DFT results

Crystal & Symmetry & System & Method & Remark & Result \\
\hline
Ni2GeO4 & Fd-3m & -2% biaxial strain in the (001) plane & PBEsol+DMFT & - & largest long-lived d-shell local moment in the paramagnetic state 1.868 Bohr magnetons; largest equal-time local magnetic moment of any d shell 1.903 Bohr magnetons \\
TaAu3 & Pmmn & - & PBEsol & - & lowest Γ-point phonon frequency excluding acoustic modes (imaginary reported as negative) 57.96 cm-1 \\
Ra₃Sr₂CaSe₃Te₃ & Cm & - & N12 & doubtful & electron band mass 0.41 m0 \\
Ti₂Si₃C₅ & P3m1 & lattice parameters set to W₂Si₃C₅ values & GW (G0W0 from r2SCAN) & - & calculated lowest direct band-gap energy E_dir 0.994 eV \\
Sr7MgSi4 & P-43m & - & LMBJ & - & electron band mass 1.15 m0 \\
Ni₂PtPd & P4/mmm & - & PBEsol & - & bulk modulus B0 230 GPa \\
CdAl₄P₄Te & R3m & uniaxial [11-20] strain of -1% & r2SCAN & - & V/N 23 Å^3/atom \\
BaGe₂Sn₃ & P6/mmm & - & HSE06 & - & calculated band-gap energy 0.0 eV \\